Calculated properties

According to PBEsol on rescaled r2SCAN geometries, an extra H atom in amorphous Ti42C17N41 (mean over cells, most stable site half filled in equilibrium with ideal H2 gas) (remark: not checked against measurements; a learned potential made the glass) has a log10 of the gas pressure in bar at 25 °C of -12.1, a log10 of the gas pressure in bar at 100 °C of -8.3 and a log10 of the gas pressure in bar at 400 °C of -1.5.